Task: estimate the ωB97X-D3(BJ) result for the product-side complex on the gas-phase ligand-exchange pathway from TiF4 + GeH4 to TiHF3 + GeH3F (singlet spin state).
Answer: Ti–F distance (bond broken in the reaction) 2.21 Å, Mayer bond order (MBO) of the Ti–F bond cleaved during the reaction 0.22, Ge–H distance (bond broken in the reaction) 3.87 Å, Mayer bond order (MBO) of the Ge–H bond cleaved during the reaction 0.00, Ti–H separation for the bond created by the reaction 1.67 Å and Mayer bond order for the titanium–hydrogen bond established in the course of the reaction 0.97

Task: estimate the ωB97X-D3(BJ) result for the gas-phase protolysis TiCl2F2 + HF → TiClF3 + HCl.
Answer: newly formed Ti–F bond distance in product 1 1.74 Å, MBO(Ti–F) for the new bond in the first product 1.00, Hirshfeld partial charge on the Ti atom of the first product 0.74 e, H-Cl bond length in the second product (bond formed by the reaction) 1.28 Å and BO_Mayer(H–Cl) of the new bond in product 2 0.99